DFT-HSE06 run on complex of one oxygen vacancy and one added nitrogen atom near the boundary between an amorphous Al2O3 film and bixbyite-phase In2O3(001), in the amorphous Al2O3, 1.9 Å away from interface 1 (remark: one site in one model; shallow levels aren't counted) finished: stable defect charge at EF = 0, with EF measured from the VBM of bixbyite In2O3 = 3 e, equilibrium charge state (EF at the CBM of bixbyite-type In2O3) = 0.00 e